scheelite-type hafnium germanate, neutral Ge vacancy defect, 24-atom cell, from the pure elements
functional: DFT-PBE
defect formation enthalpy ΔH_f: 10.45 eV